Computed values

formula  space group  system  theory  remark  result
KNaLaNbO₅  P4/nmm  -  DD-r2SCANH with spin-orbit coupling  -  excess of the smallest direct bandgap over the fundamental bandgap at the DD-r2SCANH level 0.06 eV
Heusler Cu₂TiIn  -  (111) surface plane  DFT (r2SCAN)  -  electron work function 4.6 eV
Zn₃InAlO₆  R3m  -  DFT (r2SCAN)  -  D_calc 5.72 g/cm³; decomposition energy ΔE_d (compound minus competing phases) 34 meV per atom; cohesive energy 4.53 eV per atom
triclinic BiTaO₄  -  (001) surface plane  band alignment in G0W0 (on r2SCAN's bands)  about 0.5 eV more on a face of like energy  G0W0 ionization potential 7.13 eV; E_vac − E_CBM (G0W0, most stable face) 2.73 eV
Ti₂CN  P4/mmm  -  DFT (r2SCAN)  -  average vacancy-set energy 1.95 eV
SrRh₂As₂  I4/mmm  -  DFT (r2SCAN)  -  enthalpy of formation -0.9 eV per atom
YNiIn₂  Cmcm  (130) surface plane, NSP calculation  DFT (r2SCAN)  -  surface energy σ 1.1 J/m^2
Al₂ZrO₅  Cmcm  -  DFT (r2SCAN)  -  modulus of elasticity in shear 78 GPa; elastic modulus (E) 203 GPa